Simulation summary

Task: estimate the r2SCAN+rVV10 result for triclinic C$_{13}$H$_{20}$BrNO$_2$ (#2).
Answer: formation energy from the elements -0.21 eV/atom

Task: estimate the r²SCAN result for Sc3PTe2 (C2/m).
Answer: formation energy from the elements -1.49 eV/atom

Task: estimate the r²SCAN result for orthorhombic NbVMn (#74).
Answer: formation energy from the elements -0.10 eV/atom

Task: estimate the r²SCAN result for monoclinic Li$_3$LaSm$_2$Se$_6$ (#12).
Answer: formation energy from the elements -1.95 eV/atom

Q: What does r²SCAN give for tetragonal SrPtZnGa$_2$ (#119)?
A: The formation energy from the elements is -0.63 eV/atom.

Task: estimate the r2SCAN+rVV10 result for Tl2MnUSe4 (P2/m).
Answer: formation energy from the elements -0.95 eV/atom

Q: What does r²SCAN give for hexagonal Ti$_6$VSb$_2$ (#189)?
A: The formation energy from the elements is -0.33 eV/atom.

Task: estimate the r²SCAN result for orthorhombic ordered HfTa$_{0.5}$Nb$_{0.5}$Ge (#71).
Answer: formation energy from the elements -0.66 eV/atom

Q: What does r²SCAN give for rhombohedral Sc$_3$HfPd$_4$ (#166)?
A: The formation energy from the elements is -0.83 eV/atom.

Q: What does r2SCAN+rVV10 give for triclinic C$_{10}$H$_{13}$Cl$_3$S$_2$Se (#2)?
A: The formation energy from the elements is -0.14 eV/atom.

Task: estimate the r²SCAN result for tetragonal Ag$_6$CuSe$_4$ (#121).
Answer: formation energy from the elements -0.09 eV/atom

Task: estimate the r²SCAN result for Cs2KPd3F12 (C2).
Answer: formation energy from the elements -2.09 eV/atom